vdW-DF3-opt2 predicts that Ag7Al in Pmmm, no. 47 has a formation energy of -0.03 eV/atom.
rVV10 gives C24H16F4I2N2 in P-1 (-1.2% uniaxial strain along [010]) (remark: doubtful: a reported test of magnetic order or of stability may not show what is said of it) an E(ε) − E(0) of -0.389 meV/atom.